| Formula | Symmetry | System | Theory | Remark | Result |
|---|---|---|---|---|---|
| Mo1 N2 Zr1 | P-3m1 | - | PET-OMAD-S (machine-learned potential) | - | mean atomic volume 10.8 Å³/atom |
| ordered InAs0.5Sb0.5 | P-4m2 | - | PBE | - | formation energy per atom -0.17 eV/atom |
| Br6 Cr1 Fe1 | - | free-standing 2D crystal, biaxial strain ε∥ = -0.8% | revPBE | not the ground state | largest atomic spin magnetic moment 3.797 μ_B |
| S1 Se3 Sn1 Ti1 | - | free-standing 2D crystal, uniaxially strained by +3% along a shortest lattice vector, transverse dimensions unchanged | PBEsol | - | density of states within about 0.2 eV of the Fermi energy 0.241 states/eV per atom; strain energy per atom 5.964 meV/atom; uniaxial stress as force per unit width (positive for tension) 1.639 N/m |
| TaNb2N3 | Immm | - | r2SCAN | - | lattice parameter a 3.108 Å; b-axis lattice constant 4.398 Å; length of lattice vector c 9.431 Å; density 10.53 g/cc; average nearest-neighbor distance 2.171 Å |
| Cd1 Cl4 Mn1 | - | free-standing 2D crystal, uniaxial strain of +1% in the sheet plane, transverse to the shortest primitive vector | PBE | - | ionisation energy 6.50 eV |
| C1 Ge1 Sn2 | Pm | - | PBE | - | formation energy per atom 0.53 eV/atom |
| CaTa2O6 (calcium metatantalate) | P42/mnm | (100) plane strained biaxially by +1.6% | PBE | doubtful | strain energy per atom 5.353 meV/atom |